Calculated properties

compound, symmetry, functional, remark, E_f [eV/atom]
Ga3Al2N2P3, R3m, SevenNet-l3i5 (machine-learned potential), -, -0.33
BaAl5, P6/mmm, PET-OMat-S (machine-learned potential), -, -0.12
La2InNiB2N2, P-4m2, SevenNet-0 (machine-learned potential), -, -0.85
Rb2ZnBr4 (rubidium tetrabromozincate), I4/mmm, rSCAN, doubtful: it includes the strain energy of another functional's geometry, -1.64
Ga3NP2, P6_3mc, r²SCAN, -, -0.32
BaCuSi2P3, P2_1/m, r²SCAN, -, -0.58
Pb3HgS3Te, Pmm2, GGA-PBEsol, -, -0.36
In2Ga2AsSbP2, Pm, GGA-PBEsol, -, -0.20
Rb2KAt3, P-3m1, r2SCAN+SOC, -, -1.42
Tl2PtBr4Cl2, I4/mmm, r²SCAN, -, -0.89
Ti2TaMo3, Cmmm, r2SCAN+SOC, -, -0.07
Ti2Ag5Au, Cmmm, HSE, doubtful, 0.00
Cd3GeN, Pm-3m, PET-MAD-S 1.6 (machine-learned potential), -, 0.48
AgCuCdGeSe4, I-4, GGA-PBEsol, -, -0.29
LiBaGaSb2, I-4m2, MACE-MPA-0 (machine-learned potential), -, -0.65
Ba3Pd3Zn3GaSi2, Cm, rev-vdW-DF2, doubtful: it includes the strain energy of another functional's geometry, -0.48